{"formula": "bixbyite In2O3", "case": "In 3d core level, reference: indium, in space group 139", "xc": "r2SCAN meta-GGA", "E_B measured from E_VBM [eV]": 442.39, "shift in binding energy [eV]": -1.51, "core-level binding energy shift due to initial-state effects [eV]": -3.19, "core-level shift due to final-state effects [eV]": 1.68}
{"formula": "MgMnPt6", "sg": "No. 123", "xc": "GGA-PBEsol", "spin-resolved plasma frequency (majority channel) [eV]": 3.8, "majority-spin density of states at the Fermi level [per eV per atom]": 0.45, "EPC constant λ (majority spin)": 0.34, "transport EPC parameter in the majority spin channel": 0.34, "minority-spin plasma energy [eV]": 3.6, "Fermi-level DOS of minority-spin electrons [per eV per atom]": 0.33}
{"formula": "Ge2NaO6V", "sg": "No. 15", "xc": "r²SCAN+U", "vibrational contribution to the free energy at 50 K [meV atom⁻¹]": 73, "vibrational contribution to the free energy at 100 K [meV atom⁻¹]": 72, "vibrational contribution to the free energy at 200 K [meV atom⁻¹]": 64, "vibrational contribution to the free energy at 298 K [meV atom⁻¹]": 48, "vibrational contribution to the free energy at 600 K [meV atom⁻¹]": -33, "vibrational contribution to the free energy at 1000 K [meV atom⁻¹]": -195}
{"formula": "chalcopyrite AgAlS2", "sg": "No. 122", "xc": "r2SCAN meta-GGA", "hole Fröhlich polaron binding energy [meV]": 57, "large-polaron binding energy for electrons [meV]": 23}